DFT results

[PBEsol ΔSCF on r2SCAN+rVV10 geometries] α-cristobalite SiO2(101) slab with single (Q3) silanols at a coverage of 4.9 nm⁻², surface O atom (bonded to Si, and to Mo of the adsorbate; 0.4 Å below the adsorbate-free surface's top heavy atom) beside the adsorbed product of the step O-Mo(NtBu)2(NMe2)* → O-Mo(NtBu)(NMe2)(NH)* + Me2C=CH2 (earlier: Mo(NtBu)2(NMe2)2 binds at O-H and loses NMe2 as HNMe2), adsorbed at a surface density of 0.61 × 10¹⁴ per cm² (remark: its lab check passed, but had no case like this; the product may have lower forms): binding energy Eb of the oxygen 1s level with respect to the vacuum level of the surface without adsorbates (calibrated to one measured line) = 536.81 eV, ΔBE(O 1s) vs. the substrate peak = -1.13 eV